Crystal & Symmetry & System & Method & Remark & Result \\
\hline
TiCoSi & Pnma & (100) surface, 12.1 Å film & GGA-PBEsol & - & average nearest-neighbor distance ⟨d$_{NN}$⟩ 2.327 Å; film thickness t from the outermost nuclear positions 11.93 Å; closest atom–atom distance 2.171 Å \\
ordered Hf$_{0.5}$Zr$_{0.5}$Al$_3$ & Cmcm & - & MACE-MPA-0 (machine-learned potential) & - & K$_0$ 119 GPa \\
ordered Ge$_{0.7}$Si$_{0.3}$ & Cm & neutral Ge vacancy ($\mathrm{V_{Ge}}$) (site 3 of 4), 30-atom simulation cell, Ge-rich chemical potentials & LAK & doubtful: it includes the strain energy of another functional's geometry & E$_{form}$ 3.42 eV \\
Al$_3$PSbAs & Cm & - & r²SCAN & - & enthalpy of formation -0.49 eV/atom \\